First-principles data

We ran DFT-PBEsol on tetragonal Ag2TeI4 (I4/m) (-0.8% equibiaxial strain in (100)) and found that its energy relative to the unstrained cell is 0.410 meV/atom and its mean in-plane stress, positive in tension is -0.238 GPa.
When rhombohedral NbAl5 (R-3c) is calculated with DFT-PBEsol, the lowest optical phonon at the zone centre (negative if imaginary) is 136.1 cm⁻¹, the resistivity from phonons at 300 K (in the basal plane) is 15.67 μΩ cm, the resistivity from phonons at 300 K (along c) is 12.42 μΩ cm, the electron-phonon coupling constant λ is 0.177 and the electrons' mean free path at 300 K is 17.14 nm.
When ZrSn2S2Se4 (C2/m) is calculated with r²SCAN+D3(BJ), the mean electron mass is 0.85 m_e.
When tetragonal IrAsO4 (I4_1md) is calculated with DFT-PBEsol (remark: without LO-TO splitting), the top optical phonon is 785 cm-1.
When rhombohedral MgIn2GeO6 (R-3) is calculated with DFT-PBEsol, the volume is 11.0 Å³/atom.
When trigonal Ga6Se5S (P3m1) (+2.4% strain along [1-100], no Poisson relaxation) is calculated with HSE06+D3(BJ), the lowest optical phonon at the zone centre (negative if imaginary) is 18.44 cm⁻¹.
When MgLaZnIn2 (I-4m2) is calculated with DFT-PBEsol, the calculated band gap is 0.00 eV.
When cubic Mn4Rh4BiSb3 (P-43m) is calculated with DFT-r2SCAN, the volume is 19.3 Å³/atom.
We ran DFT-r2SCAN on monoclinic InGa3AsSb3 (Cm) (under 3 GPa pressure) and found that its calculated band gap is 0.00 eV.
When InGaAl4N6 (Cm) is calculated with DFT-r2SCAN, the calculated band gap is 2.83 eV.
We ran PBEsol+SOC on monoclinic FePtNi10 (C2/m) and found that its density of states within about 0.4 eV of the Fermi level is 1.309 states/eV per atom, its largest spin moment on one atom is 2.917 μB and its largest orbital moment on one atom, in size is 0.096 μB.
We ran DFT-HSE06 on tetragonal Ni3Cu (P4/mmm) and found that its calculated band gap is 0.00 eV.
When tetragonal SrCo2Ge2 (I4/mmm) is calculated with DFT-PBEsol, the resistivity times mean free path, ρλ (along c) is 16.23 10⁻¹⁶ Ω m².
We ran DFT-PBEsol on tetragonal Cu2HgPbS4 (I-42m) (under 4 GPa pressure) (remark: without LO-TO splitting) and found that its top optical phonon is 317 cm-1.
We ran r²SCAN+rVV10 on CoBr3 (C2/m) and found that its mean distance from the Co site to its 6 nearest neighbours is 2.390 Å.
When tetragonal B3N2Sb (P-4m2) is calculated with DFT-r2SCAN, the lowest optical phonon at the zone centre (negative if imaginary) is -178.9 cm⁻¹.